Computed values

## orthorhombic TaNbCu₂Al₂ [Amm2], neutral antisite Cu on the Al sublattice (next to 2 Al, 4 Cu, 3 Nb and 3 Ta), 36-atom cell, from the pure elements
DFT-PBEsol results
formation energy: 1.13 eV

## orthorhombic BeHgZn₃Te₅ [Imm2]
DFT-r2SCAN results
direction-averaged hole mass mh (harmonic mean): 0.235 m0

## monoclinic Sr₂CaPt₇Si₂ [C2/m], neutral missing Si atom, 36-atom cell
DFT-PBEsol results
DOS within ~0.4 eV of EF: 0.344 states/eV per atom

## tetragonal NpSbSe [P4/nmm], Br dopant on a Se site, 1 in 8
DFT-HSE06 results
total spin moment ms of the cell: 31.47 μB
highest spin magnetic moment among all atomic sites: 3.730 μB

## tetragonal V₅GaAl₂ [I4/mmm], (100)-oriented surface, 9.1 Å film
BEEF-vdW results
work function: 4.61 eV

## orthorhombic AgCu₂PS₄ [Pmn2₁], Pb dopant on an Ag site, 1 in 4
DFT-r2SCAN results
lattice constant a: 7.826 angstrom
unit cell dimension b: 6.244 angstrom
unit-cell parameter c: 6.212 angstrom
⟨dNN⟩ (dopant site, 4-fold coordination): 2.855 angstrom
change in average atomic volume: 2.742 %

## L12 TiAl₃ [Pm3̄m], Zr dopant on a Ti site, 1 in 8
DFT-r2SCAN results
DOS within ~0.4 eV of EF: 0.502 states/eV per atom

## cubic TaCo₂Al [Fm3̄m], Bi dopant on a Ta site, 1 in 8
PBEsol+DMFT results
max. long-lived d moment (PM state): 0.541 μB
largest instantaneous d-shell magnetic moment: 1.469 μB